Calculations on the recoil ejection of P from the surface of clean GaP(110) (8.15 eV primary knock-on atom P, 0.01 Å deeper than the outermost atom, 3 P–Ga bonds to the slab, directed along the normal toward vacuum, 1.25 nm² cell, 0 K, one simulation) with r²SCAN molecular dynamics yield an E_⊥(P) at t = 7.69 fs of 7.27 eV, an E_⊥(P) at t = 16.18 fs of 5.36 eV, an E_⊥(P) at t = 24.52 fs of 3.68 eV, an E_⊥(P) at t = 36.72 fs of 2.27 eV, an E_⊥(P) at t = 51.26 fs of 1.51 eV and an E_⊥(P) at t = 70.74 fs of 1.07 eV.
Calculations on a (111)-oriented SrTiO3/SrSnO3 perovskite superlattice (period of 2 + 2 cation planes, relaxed to zero stress, Pc symmetry) with r²SCAN+rVV10 (remark: not checked against measurements) yield a greatest distance of any O atom from its ideal site of 0.41 Å.
Calculations on H interstitial in amorphous In-Zn-O (In:Zn = 1:5) with DD-PBE0 (remark: a learned potential made the glass; not checked against measurements) yield a sample-to-sample spread (1σ) in the +1/-1 transition level, with each charge at its most stable site and only the hydride form at charge -1 of 0.19 eV.
With HISS, we obtain for a Si dangling bond (backed by three N) with added H near the interface of SiO2 on Si3N4 (6.8 Å into the amorphous Si3N4 from interface 1) (remark: one site in one model; shallow levels aren't counted; a lower structure may be missing) a stable charge state q for any E_F in the a-Si3N4 gap of 0.00 e.
Calculations on the reaction SiH2I* → SiH2* + I* on Si-terminated tetragonal WSi2(112) with harmonic transition-state theory on optB88-vdW//rev-vdW-DF2 (remark: the same calculation in rev-vdW-DF2 missed its lab check on barriers; no saddle, as the path falls straight to the products) yield a log10 k_fwd (s⁻¹) at 200 °C of 10.0, a log10 k_fwd (s⁻¹) at 300 °C of 10.3, a log10 k_fwd (s⁻¹) at 400 °C of 10.6 and a log10 of the reverse rate constant in s⁻¹ at 300 °C, per site at unit coverages of 6.3.
With r²SCAN with semicore states, we obtain for a Ga atom (bonded to 4 O at 1.84 to 1.92 Å) in low-density amorphous InGaZnO4 (4.75 g/cm³) (non-defective cell, melt-quench realization 5) (remark: such values missed their lab check; a learned potential made the glass) a quadrupole interaction constant C_Q of the ⁷¹Ga nucleus of 26.5 MHz.
With ωB97X-D3(BJ), we obtain for gaseous GeH3 (name: germyl radical) a ZPVE of 0.556 eV.
Calculations on dissociation of adsorbed COOH into CO2* and H* on Si-terminated t-MoSi2(112) (tetragonal) with r²SCAN+rVV10//rev-vdW-DF2 (remark: not checked against measurements) yield a reaction energy relative to isolated adsorbed species, without coadsorbate interactions of -0.83 eV.
Calculations on gaseous CoCl2(py)⁻ (triplet, anion of: dichloro(pyridine)cobalt) with ωB97X-D3(BJ) yield a charge on the Co atom from Hirshfeld population analysis (HPA) of -0.06 e, a q_Hirshfeld per Cl atom of -0.47 e, a Hirshfeld charge on the pyridine ligand of 0.00 e, an integrated spin density on the Co atom (Hirshfeld partitioning) of 1.93, a Hirshfeld spin density on each chlorine atom of 0.04 and a Hirshfeld spin population on the pyridine ligand of 0.00.
Calculations on Bi on Zr's site in HfZrO4 (space group Cmmm) with r2SCAN yield a d_NN(Bi–O) at q = +1 of 2.11 Å and a Δr(Bi) from the lattice site, q = +1 of 0.00 Å.
Calculations on one NH3 molecule on free-standing monolayer h-BN with a four-atom hole (one N and its three neighbours) whose 6 rim atoms are replaced by O with transition-state theory on rev-vdW-DF2 on r²SCAN+rVV10 geometries (remark: not checked against measurements; rough, by a factor of ten or more; no tunnelling) yield a log10 of the permeation rate per pore in s⁻¹ from the gas at 1 bar and 25 °C of -15.3 and a log10 of the permeation rate per pore in s⁻¹ from the gas at 1 bar and 400 °C of -4.2.
With rev-vdW-DF2, we obtain for CCHC(C)CHCCHC adsorbed on the Ru (10-11) facet a d(C_ads–Ru_surf), shortest of 2.01 Å and a max. C-C bond length (adsorbate) of 1.49 Å.
With PBEsol on HSE06 geometries, we obtain for a vacancy of O in rutile SnO2 (space group P42/mnm) (charge +1, spin 1/2, about C2v symmetry, nucleus: O with 3 Sn at 2.05 to 2.12 Å, 2.05 Å from the atom with the most spin) an a_iso(¹⁷O) of -95.7 MHz, a uniaxial hyperfine constant b of the oxygen-17 nucleus (A∥ = a + 2b) of -8.31 MHz, a nuclear quadrupole coupling constant of ¹⁷O of 7.78 MHz and a Voronoi spin population of the atom of 0.070 electrons.
Calculations on electron-impact ion-pair formation from gas-phase TiF2(OH) giving TiF(OH)⁺ and F⁻ with B2GP-PLYP-D3(BJ)//ωB97X-D3(BJ) (remark: not checked against measurements) yield a thermodynamic energy threshold E_thr at 0 K of 10.27 eV.
Calculations on a substitutional O atom in elemental silicon (q = -1, S = 1/2, O displaced into an interstitial-vacancy-like configuration, defect density 1e20 cm⁻³, without electron-phonon scattering) with PBEsol (partly with r²SCAN force constants) + T-matrix and Boltzmann transport (remark: the same calculation in r2SCAN missed its lab check on dopants that give free carriers; leaves out scattering by the defect's spin or reorientation; from a small supercell, whose images affect the defect strongly; rough, as an atom is too loosely held to be harmonic; sensitive to a small gap between the defect's levels) yield a mean phonon-defect scattering rate τ⁻¹ at 1 THz from the force-constant perturbation V_K alone of 0.99 ns⁻¹, a mean phonon-defect scattering rate τ⁻¹ at 1.5 THz from the force-constant perturbation V_K alone of 8.9 ns⁻¹, a mean phonon-defect scattering rate τ⁻¹ at 2 THz from the force-constant perturbation V_K alone of 140 ns⁻¹, a mean phonon-defect scattering rate τ⁻¹ at 3 THz from the force-constant perturbation V_K alone of 170 ns⁻¹, a mean phonon-defect scattering rate τ⁻¹ at 4 THz from the force-constant perturbation V_K alone of 130 ns⁻¹ and a mean phonon-defect scattering rate τ⁻¹ at 6 THz from the force-constant perturbation V_K alone of 130 ns⁻¹.
With optB86b-vdW on r²SCAN geometries, we obtain for vacancy-assisted Ag migration in dimolybdenum nitride (space group I41/amd) (substitutional on the Mo site, paired with V_Mo) (remark: not checked against measurements; the host's order may not be its lowest; the perfect host can distort, which makes this less sure; may not be converged with the cell's size) a solute–vacancy binding energy (positive = attractive) of 0.53 eV.